| Crystal | Case | Functional | Remark | Isotropic ¹H HFCC [MHz] | Smallest-magnitude principal value of the ¹H hyperfine tensor [MHz] | A_mid(¹H) (hyperfine principal value of intermediate magnitude) [MHz] | Largest-magnitude eigenvalue of the ¹H hyperfine matrix [MHz] |
|---|---|---|---|---|---|---|---|
| low-density non-crystalline InGaZnO4 (mass density 5.24 g/cm³) | H atom (neighbours Zn at 1.66 Å (which has 3 O), In at 1.97 Å (4 O); nearest O at 2.55 and 2.59 Å) at an O vacancy holding one H (charge 0; as H on metal; the missing O was bonded to 1 Ga and 2 Zn; nearest metals Ga at 1.7 Å, Zn at 1.8 Å, Zn at 1.8 Å, In at 3.1 Å and Zn at 3.5 Å) | LAK on r²SCAN geometries | not checked against measurements; a learned potential made the glass; it may ionize in a larger cell; this form is never the stable one in HSE06 | 95 | 88.0 | 89.0 | 108 |
| amorphous GaZnO_x (Ga/Zn = 5/1) | H atom (neighbours Ga at 1.55 Å (which has 3 O), Ga at 2.18 Å (3 O); nearest O at 2.46 and 2.74 Å) at an O vacancy holding one H (charge 0; as H on metal; the missing O was bonded to 3 Ga; nearest metals Ga at 1.7 Å, Ga at 1.8 Å, Ga at 2.0 Å, Ga at 3.2 Å and Ga at 3.5 Å) | LAK on r²SCAN geometries | not checked against measurements; a learned potential made the glass; this form is never the stable one in HSE06 | 114 | 107 | 109 | 125 |